Q: What does HSEsol+SOC give for Ru₂SiGe₃ (P3m1, #156)?
A: The calculated energy band gap is 0.0 eV.